We ran r2SCAN+rVV10 on orthorhombic Ge1 Sb2 Sr5 in Pnma, No. 62 and found that its m*_DOS (electrons) is 0.65 m_e, its effective density of states in the conduction band at 300 K is 1.3e+19 per cm³, its energy offset of the second conduction band from the first is 0.00 eV, its hole effective mass is 1.7 m_e, its valence band DOS mass is 2.6 m_e and its VB effective density of states at 300 K is 1.1e+20 per cm³.
When monoclinic Br8 Pb1 Sn2 Sr1 in P2/m, No. 10 is calculated with r2SCAN+rVV10, the m*_DOS (electrons) is 1.3 m_e, the effective density of states in the conduction band at 300 K is 3.8e+19 per cm³, the energy offset of the second conduction band from the first is 0.31 eV, the hole effective mass is 0.87 m_e, the valence band DOS mass is 0.87 m_e and the VB effective density of states at 300 K is 2.1e+19 per cm³.
When orthorhombic Cl2 K5 O4 Tc1 in Amm2, No. 38 is calculated with r²SCAN, the m*_DOS (electrons) is 4.0 m_e, the effective density of states in the conduction band at 300 K is 2e+20 per cm³, the separation between the lowest conduction band and the next one of the same spin is 0.02 eV, the valence band DOS mass is 16 m_e, the VB effective density of states at 300 K is 1.7e+21 per cm³ and the energy separation to the next valence band of the same spin is 0.12 eV.
When orthorhombic Br1 I2 Rb3 in Immm, No. 71 is calculated with r2SCAN+rVV10, the m*_DOS (electrons) is 0.35 m_e, the effective density of states in the conduction band at 300 K is 5.3e+18 per cm³, the energy offset of the second conduction band from the first is 1.54 eV, the hole effective mass is 2.4 m_e, the valence band DOS mass is 2.8 m_e and the VB effective density of states at 300 K is 1.2e+20 per cm³.
We ran r2SCAN+U on monoclinic Gd2 Li1 Mo1 O6 in C2/m, No. 12 and found that its m*_DOS (electrons) is 11 m_e, its effective density of states in the conduction band at 300 K is 9.4e+20 per cm³, its separation between the lowest conduction band and the next one of the same spin is 0.11 eV, its hole effective mass is 6.0 m_e, its valence band DOS mass is 12 m_e and its VB effective density of states at 300 K is 1e+21 per cm³.
When Rb5P4 in C2/m is calculated with r2SCAN+rVV10, the m*_DOS (electrons) is 3.6 m_e, the effective density of states in the conduction band at 300 K is 1.7e+20 per cm³, the separation between the lowest conduction band and the next one of the same spin is 0.87 eV, the hole effective mass is 1.7 m_e, the valence band DOS mass is 3.3 m_e and the VB effective density of states at 300 K is 1.5e+20 per cm³.
When orthorhombic Cu2 S4 Sn1 Tl2 in Ibam, No. 72 is calculated with r²SCAN, the m*_DOS (electrons) is 0.39 m_e, the effective density of states in the conduction band at 300 K is 6.2e+18 per cm³, the energy offset of the second conduction band from the first is 1.20 eV, the hole effective mass is 0.81 m_e, the valence band DOS mass is 1.6 m_e and the VB effective density of states at 300 K is 5e+19 per cm³.
We ran r²SCAN on burpalite (Na2CaZrSi2O7F2) and found that its m*_DOS (electrons) is 3.6 m_e, its effective density of states in the conduction band at 300 K is 1.7e+20 per cm³, its energy offset of the second conduction band from the first is 0.00 eV, its hole effective mass is 13 m_e, its valence band DOS mass is 15 m_e and its VB effective density of states at 300 K is 1.5e+21 per cm³.
When trigonal Ge2 O8 Sr3 Zn1 in P-3m1, No. 164 is calculated with r²SCAN, the m*_DOS (electrons) is 0.37 m_e, the effective density of states in the conduction band at 300 K is 5.6e+18 per cm³, the energy offset of the second conduction band from the first is 2.29 eV, the hole effective mass is 1.9 m_e, the valence band DOS mass is 6.7 m_e and the VB effective density of states at 300 K is 4.4e+20 per cm³.
We ran r²SCAN on orthorhombic Mg2 O4 Sn1 in Pbam, No. 55 and found that its m*_DOS (electrons) is 0.33 m_e, its effective density of states in the conduction band at 300 K is 4.8e+18 per cm³, its energy offset of the second conduction band from the first is 1.91 eV, its hole effective mass is 1.9 m_e, its valence band DOS mass is 2.5 m_e and its VB effective density of states at 300 K is 9.8e+19 per cm³.
When tetragonal F7 Mg2 Na3 in I4/mmm, No. 139 is calculated with r²SCAN, the m*_DOS (electrons) is 0.57 m_e, the effective density of states in the conduction band at 300 K is 1.1e+19 per cm³, the energy offset of the second conduction band from the first is 1.47 eV, the hole effective mass is 6.6 m_e, the valence band DOS mass is 8.4 m_e and the VB effective density of states at 300 K is 6.2e+20 per cm³.
When monoclinic Ag1 Gd1 S3 Sr1 in C2/m, No. 12 is calculated with r²SCAN, the m*_DOS (electrons) is 0.53 m_e, the effective density of states in the conduction band at 300 K is 9.8e+18 per cm³, the separation between the lowest conduction band and the next one of the same spin is 0.66 eV, the hole effective mass is 0.69 m_e, the valence band DOS mass is 1.4 m_e and the VB effective density of states at 300 K is 4.1e+19 per cm³.
When orthorhombic Ag3 B5 O9 in P212121, No. 19 is calculated with r²SCAN, the m*_DOS (electrons) is 0.82 m_e, the effective density of states in the conduction band at 300 K is 1.9e+19 per cm³, the energy offset of the second conduction band from the first is 0.49 eV, the hole effective mass is 4.0 m_e, the valence band DOS mass is 5.4 m_e and the VB effective density of states at 300 K is 3.2e+20 per cm³.
We ran r²SCAN on triclinic Se8 V9 in P1, No. 1 and found that its m*_DOS (electrons) is 7.2 m_e, its effective density of states in the conduction band at 300 K is 4.8e+20 per cm³, its separation between the lowest conduction band and the next one of the same spin is 0.00 eV, its hole effective mass is 3.2 m_e, its valence band DOS mass is 4.8 m_e and its VB effective density of states at 300 K is 2.6e+20 per cm³.
When triclinic Mn2 Nb1 O12 V3 in P1, No. 1 is calculated with r2SCAN+U, the m*_DOS (electrons) is 11 m_e, the effective density of states in the conduction band at 300 K is 9.7e+20 per cm³, the separation between the lowest conduction band and the next one of the same spin is 0.05 eV, the hole effective mass is 4.3 m_e, the valence band DOS mass is 4.7 m_e and the VB effective density of states at 300 K is 2.6e+20 per cm³.
When orthorhombic O4 Ti1 W1 in Cmmm, No. 65 is calculated with r2SCAN+U, the m*_DOS (electrons) is 1.6 m_e, the effective density of states in the conduction band at 300 K is 5.3e+19 per cm³, the separation between the lowest conduction band and the next one of the same spin is 0.00 eV, the hole effective mass is 1.2 m_e, the valence band DOS mass is 1.9 m_e and the VB effective density of states at 300 K is 6.7e+19 per cm³.
When monoclinic C6H11NO3S in C2, No. 5 is calculated with r2SCAN+rVV10, the m*_DOS (electrons) is 3.1 m_e, the effective density of states in the conduction band at 300 K is 1.3e+20 per cm³, the energy offset of the second conduction band from the first is 0.35 eV, the hole effective mass is 14 m_e, the valence band DOS mass is 8.3 m_e and the VB effective density of states at 300 K is 6e+20 per cm³.
When Li4V2OF7 in Cm is calculated with r2SCAN+U, the m*_DOS (electrons) is 29 m_e, the effective density of states in the conduction band at 300 K is 4e+21 per cm³, the separation between the lowest conduction band and the next one of the same spin is 2.29 eV, the valence band DOS mass is 23 m_e, the VB effective density of states at 300 K is 2.8e+21 per cm³ and the energy separation to the next valence band of the same spin is 0.51 eV.
We ran r2SCAN+U+rVV10 on trigonal Cl6 Mg1 Mn1 Tl1 in P-3, No. 147 and found that its m*_DOS (electrons) is 1.1 m_e, its effective density of states in the conduction band at 300 K is 2.9e+19 per cm³, its separation between the lowest conduction band and the next one of the same spin is 3.55 eV, its hole effective mass is 4.4 m_e, its valence band DOS mass is 9.9 m_e and its VB effective density of states at 300 K is 7.8e+20 per cm³.
We ran r²SCAN on orthorhombic P1 Pt1 Si1 in Pbca, No. 61 and found that its m*_DOS (electrons) is 1.6 m_e, its effective density of states in the conduction band at 300 K is 4.9e+19 per cm³, its energy offset of the second conduction band from the first is 0.07 eV, its hole effective mass is 0.24 m_e, its valence band DOS mass is 0.29 m_e and its VB effective density of states at 300 K is 3.9e+18 per cm³.
When orthorhombic Ba1 Lu2 O4 in Pnma, No. 62 is calculated with r²SCAN, the m*_DOS (electrons) is 0.68 m_e, the effective density of states in the conduction band at 300 K is 1.4e+19 per cm³, the energy offset of the second conduction band from the first is 0.42 eV, the hole effective mass is 2.8 m_e, the valence band DOS mass is 3.4 m_e and the VB effective density of states at 300 K is 1.6e+20 per cm³.
When monoclinic Cr2 Na3 Te6 Ti1 in C2/m, No. 12 is calculated with r2SCAN+rVV10, the m*_DOS (electrons) is 2.9 m_e, the effective density of states in the conduction band at 300 K is 1.2e+20 per cm³, the separation between the lowest conduction band and the next one of the same spin is 0.10 eV, the energy separation to the opposite-spin conduction band minimum is 0.57 eV, the hole effective mass is 0.94 m_e and the valence band DOS mass is 1.1 m_e.
We ran r2SCAN+U on Mg2FeTaO6 in R3 and found that its m*_DOS (electrons) is 26 m_e, its effective density of states in the conduction band at 300 K is 3.3e+21 per cm³, its separation between the lowest conduction band and the next one of the same spin is 0.02 eV, its hole effective mass is 4.5 m_e, its valence band DOS mass is 5.0 m_e and its VB effective density of states at 300 K is 2.8e+20 per cm³.
We ran r2SCAN+U on trigonal Cr1 Cs1 O8 S2 in P-3, No. 147 and found that its m*_DOS (electrons) is 26 m_e, its effective density of states in the conduction band at 300 K is 3.3e+21 per cm³, its separation between the lowest conduction band and the next one of the same spin is 0.00 eV, its energy separation to the opposite-spin conduction band minimum is 0.81 eV, its hole effective mass is 14 m_e and its valence band DOS mass is 13 m_e.
When rhombohedral ordered InSe0.5S0.5 in R3m, No. 160 is calculated with r2SCAN+rVV10, the m*_DOS (electrons) is 1.1 m_e, the effective density of states in the conduction band at 300 K is 2.9e+19 per cm³, the energy offset of the second conduction band from the first is 1.59 eV, the hole effective mass is 0.34 m_e, the valence band DOS mass is 1.7 m_e and the VB effective density of states at 300 K is 5.8e+19 per cm³.
When monoclinic Br8 Ca3 Tl2 in C2/m, No. 12 is calculated with r2SCAN+rVV10, the m*_DOS (electrons) is 0.68 m_e, the effective density of states in the conduction band at 300 K is 1.4e+19 per cm³, the energy offset of the second conduction band from the first is 0.18 eV, the hole effective mass is 2.2 m_e, the valence band DOS mass is 3.4 m_e and the VB effective density of states at 300 K is 1.5e+20 per cm³.
We ran r²SCAN on orthorhombic Ca1 Cu1 Se3 Tb1 in Cmcm, No. 63 and found that its m*_DOS (electrons) is 0.89 m_e, its effective density of states in the conduction band at 300 K is 2.1e+19 per cm³, its energy offset of the second conduction band from the first is 0.32 eV, its hole effective mass is 0.89 m_e, its valence band DOS mass is 1.1 m_e and its VB effective density of states at 300 K is 2.9e+19 per cm³.
We ran r2SCAN+rVV10 on triclinic C11H11IN2O2 in P-1, No. 2 and found that its m*_DOS (electrons) is 5.9 m_e, its effective density of states in the conduction band at 300 K is 3.6e+20 per cm³, its energy offset of the second conduction band from the first is 0.10 eV, its hole effective mass is 3.2 m_e, its valence band DOS mass is 5.7 m_e and its VB effective density of states at 300 K is 3.4e+20 per cm³.
When (C2H10N2)(C4H2O4) in P-1 is calculated with r2SCAN+rVV10, the m*_DOS (electrons) is 3.5 m_e, the effective density of states in the conduction band at 300 K is 1.6e+20 per cm³, the energy offset of the second conduction band from the first is 2.98 eV, the hole effective mass is 9.4 m_e, the valence band DOS mass is 14 m_e and the VB effective density of states at 300 K is 1.3e+21 per cm³.
When BaPuF5 in P4/mmm is calculated with r²SCAN, the m*_DOS (electrons) is 17 m_e, the effective density of states in the conduction band at 300 K is 1.8e+21 per cm³, the separation between the lowest conduction band and the next one of the same spin is 0.44 eV, the valence band DOS mass is 48 m_e, the VB effective density of states at 300 K is 8.2e+21 per cm³ and the energy separation to the next valence band of the same spin is 0.00 eV.
When monoclinic Hg3 Te4 Tl2 in C2/c, No. 15 is calculated with r2SCAN+rVV10, the m*_DOS (electrons) is 0.15 m_e, the effective density of states in the conduction band at 300 K is 1.4e+18 per cm³, the energy offset of the second conduction band from the first is 0.93 eV, the hole effective mass is 0.54 m_e, the valence band DOS mass is 0.70 m_e and the VB effective density of states at 300 K is 1.5e+19 per cm³.
When orthorhombic K2 Na1 O5 Pu1 in Immm, No. 71 is calculated with r²SCAN, the m*_DOS (electrons) is 9.1 m_e, the effective density of states in the conduction band at 300 K is 6.9e+20 per cm³, the separation between the lowest conduction band and the next one of the same spin is 0.00 eV, the hole effective mass is 4.5 m_e, the valence band DOS mass is 6.9 m_e and the VB effective density of states at 300 K is 4.6e+20 per cm³.